GeH3(OMe), 200 °C
functional: B3LYP-D3(BJ)
saddle-point energy on oxide: 0.67 eV
reaction energy on the oxide surface: -0.19 eV

SiMe3(NiPr2), 250 °C
functional: B3LYP-D3(BJ)
saddle-point energy on oxide: 0.37 eV
reaction energy on the oxide surface: -0.97 eV

SiH2Me(N(C(C)(C)C)C(C)(C)C), 200 °C
functional: B3LYP-D3(BJ)
saddle-point energy on oxide: 0.15 eV
reaction energy on the oxide surface: -1.20 eV

CH3SiH2OCH3 at 150 °C
functional: B3LYP-D3(BJ)
saddle-point energy on oxide: 0.83 eV
reaction energy on the oxide surface: -0.24 eV

(dimethylamino)triethylstannane at 300 °C
functional: B3LYP-D3(BJ)
saddle-point energy on oxide: -0.62 eV
reaction energy on the oxide surface: -0.79 eV

methyl silyl ether Me(tert-Bu)2Si–OMe at 400 °C
functional: PySCF (B3LYP, small basis)
saddle-point energy on oxide: 1.40 eV
reaction energy on the oxide surface: -0.26 eV
log10 of the oxide selectivity: 4.93
base-10 logarithm of the exposure in Pa·s needed to coat the hole: 14.4
log10 fractional coverage, slower-reacting surface: -4.45

B(CF3)Cl2, 200 °C
functional: B3LYP-D3(BJ)
saddle-point energy on oxide: 0.10 eV
reaction energy on the oxide surface: -0.77 eV

SiH2Cl(SMe), 300 °C
functional: our DFT code (PBE-D3)
saddle-point energy on oxide: 0.53 eV
reaction energy on the oxide surface: -0.22 eV
log10 of the oxide selectivity: -4.35
base-10 logarithm of the exposure in Pa·s needed to coat the hole: 2.91

CH3SiH2OCH3 at 200 °C
functional: our DFT code (PBE-D3)
saddle-point energy on oxide: 0.68 eV
reaction energy on the oxide surface: -0.17 eV
base-10 logarithm of the exposure in Pa·s needed to coat the hole: 9.30
log10 fractional coverage, slower-reacting surface: -2.05

BCl₃ at a temperature of 120 °C
functional: our DFT code (PBE-D3)
saddle-point energy on oxide: 0.21 eV
reaction energy on the oxide surface: -0.57 eV
log10 of the oxide selectivity: -4.25
base-10 logarithm of the exposure in Pa·s needed to coat the hole: 1.32

(diethylamino)(dimethylamino)dimethyltin at 200 °C
functional: PySCF (B3LYP, small basis)
saddle-point energy on oxide: -0.39 eV
reaction energy on the oxide surface: -0.86 eV
log10 of the oxide selectivity: 9.65
base-10 logarithm of the exposure in Pa·s needed to coat the hole: 1.52

(dimethylamino)triethylstannane at 350 °C
functional: PySCF (B3LYP, small basis)
saddle-point energy on oxide: -0.40 eV
reaction energy on the oxide surface: -0.74 eV
log10 of the oxide selectivity: 8.68
base-10 logarithm of the exposure in Pa·s needed to coat the hole: 1.57
log10 fractional coverage, slower-reacting surface: -6.49